Within DFT-HSE06, Ge incorporated on the P sublattice (Ge_P) in zinc blende InP (in the q = -1 charge state) is found to have a separation between the germanium atom and each of its 4 nearest indium atoms of 2.56 Å and a harmonic germanium–indium stretch constant for the 4 closest indium atoms of 7.5 eV/Å².